monoclinic Ag2Mg5Sc4 in P2/m, #10 by r²SCAN → resistivity times mean free path along worst axis 23.2 ×10⁻¹⁶ Ω m²
monoclinic RbAsSe3 in P2_1, #4 by r²SCAN → r2SCAN gap without the coupling 1.47 eV
tetragonal Zn4RhNi5 in P4/mmm, #123 by r²SCAN → nearest neighbours (Ni–Zn) 2.49 Å, nearest neighbours (Ni–Rh) 2.57 Å
HfNbCAs in P63mc by r²SCAN → quadrupole coupling size (Nb) 17.1 MHz, highest NQR line (Nb) 2.84 MHz, field gradient Vzz (C) 0.12 ×10²¹ V/m², field gradient's asymmetry (C) 0.00, field gradient Vzz (As) -3.97 ×10²¹ V/m², field gradient's asymmetry (As) 0.00
orthorhombic Y3TeO7 in Cmcm, #63 by r²SCAN → mean Bader charge (Y) 2.26 e, mean Bader charge (Te) 2.86 e, mean Bader charge (O) -1.38 e
triclinic Co2As2O5 in P-1, #2 by r2SCAN+U → elastic constant (C44) 25.8 GPa, elastic constant (C55) 26.2 GPa, elastic constant (C66) 32.0 GPa, elastic constant (C14) -10.7 GPa, elastic constant (C15) -0.1 GPa, elastic constant (C16) -2.6 GPa
tetragonal Gd2P3N7 in P-42_1m, #113 by r²SCAN → magnetic moment 0.0 μB per atom
C6H2Br2ClF in P21/c by r2SCAN+rVV10 → electrons per atom (filled shells, Cl 3p) 5.0, band centre from the valence band top (filled shells, Cl 3p) -3.21 eV, electrons per atom (filled shells, F 2p) 5.2, band centre from the valence band top (filled shells, F 2p) -5.71 eV
monoclinic Co2As2O7 in Cm, #8 by r2SCAN+U → elastic constant (C11) 120 GPa, elastic constant (C12) 81.2 GPa, elastic constant (C13) 94.1 GPa, elastic constant (C22) 169 GPa, elastic constant (C23) 110 GPa, elastic constant (C33) 202 GPa
monoclinic V2TiSrO8 in C2/m, #12 by r²SCAN → electron effective mass 1.30 electron masses
rhombohedral Sn4Ir2Ni in R-3m, #166 by r²SCAN → elastic constant (C11) 185 GPa, elastic constant (C12) 116 GPa, elastic constant (C13) 98.2 GPa, elastic constant (C33) 215 GPa, elastic constant (C44) 73.5 GPa, elastic constant (C14) 8.1 GPa
monoclinic MgSc3O in Cm, #8 by r²SCAN → elastic constant (C46) 3.6 GPa
rhombohedral Y8BTe3Se3 in R-3m, #166 by r2SCAN+rVV10 → wavelength (dip in reflectance) 400 nm, reflectance (dip in reflectance) 22 %
tetragonal PdRh2V in P4/mmm, #123 by r²SCAN → shear modulus 128 GPa, Young's modulus 325 GPa, Poisson ratio 0.27, density 11 g/cm³, hydrostatic bulk modulus 238 GPa, universal anisotropy index 0.40
BaPdCl4 in Pbcn by r2SCAN+rVV10 → electron density of states mass 1.5 m_e, effective density of conduction states at 300 K 4.5e+19 per cm³, distance to the next conduction band 0.16 eV, hole mass 3.3 m_e, hole density of states mass 5.0 m_e, effective density of valence states at 300 K 2.8e+20 per cm³
monoclinic Sn2CeRbCl8 in C2/m, #12 by r2SCAN+U → theoretical band gap 2.1 eV
MgZr2Mn in P4/mmm by r²SCAN → interband ε2 (3 eV) 11, interband ε2 (5 eV) 6.9
Ca6Cu2Au in Immm by r²SCAN → nearest neighbours (Cu–Cu) 2.38 Å, nearest neighbours (Ca–Cu) 2.95 Å, nearest neighbours (Ca–Au) 3.17 Å
tetragonal CoMnHf2 in P4/mmm, #123 by r²SCAN (remark: metallic, and in good metals electrons carry most of the heat) → bulk over shear modulus 1.99, longitudinal sound speed 4.61 km/s, transverse sound speed 2.53 km/s, mean sound speed 2.82 km/s, Debye temperature 336 K, minimum lattice thermal conductivity 0.86 W/(m K)
CsOsCl6 in R-3m by r2SCAN+rVV10 shifted to the HSE06 gap → refractive index at 589 nm (across c) 2.49, refractive index at 589 nm (along c) 2.40
monoclinic PdFe3As8 in P2/m, #10 by r2SCAN+SOC → magnetic anisotropy constant 0.088 MJ/m³, magnetic anisotropy energy 0.035 meV per magnetic atom
monoclinic V2Cs4S7 in C2/m, #12 by r2SCAN+rVV10 → hole mass (at 21° from the normal to the ab plane) 0.43 m_e, hole mass (along b) 1.2 m_e, hole mass (at 8° from [10−1]) 8.3 m_e
Ba6Sb3P in P21/c by r2SCAN+rVV10 → theoretical least direct gap with spin-orbit coupling 1.04 eV
monoclinic Ni2Ca2P in C2/c, #15 by r²SCAN → absorption of a small sphere in water (400 to 700 nm) 21 μm²/μm³, absorption of a small sphere in water (700 to 1350 nm) 5.6 μm²/μm³